Crystal; Space group; Case; Functional; Remark; Result
β-Si3N4(0001) termination carrying 6.0 NH2 + 6.0 NH per nm²; -; "surface N atom (bonded to Si, and to W of the adsorbate; accepting an H bond from N; 0.1 Å below the adsorbate-free surface's top heavy atom) beside the adsorbed product of the step N-H* + WF6 → N-WF5* + HF, adsorption density 0.67 nm⁻²"; r²SCAN+rVV10; the product may have lower forms; "length of the N–Si bond 1.70 angstrom; N(surface)-W(adsorbate) bond distance 1.79 angstrom; hydrogen-bond distance to the H of the donor N–H group 1.79 angstrom"
silicon; -; Ge-N pair (Ge_{Si}–N_{i}), charge state +1, Cs symmetry; HSE06 at r²SCAN's lattice; -; shortest defect bond length d_N-Si from a single-k-point calculation in the 64-site supercell 1.692 angstrom
alpha-quartz SiO2; P3221; Mg on Si's site next to N on O's site, charge -1, C1 symmetry; RPBE at r²SCAN's lattice; -; bond length r(N–Si) in the defect centre 1.756 angstrom